Simulation summary

When Y on Nb's site at the coherent twin boundary on (112) in Nb (space group Im-3m) (after sliding sideways from the ideal structure) is calculated with r2SCAN, the yttrium Bader net charge at the nearest site to the fault plane is 1.12 e, the nearest-neighbour distance of Y at the site closest to the fault plane is 2.914 Å, the yttrium Bader net charge away from the fault (bulk-like site) is 1.12 e, the shortest interatomic distance to Y at a site far from the fault is 2.977 Å and the ΔV_rel at a site remote from the fault plane is 9.3 Å³.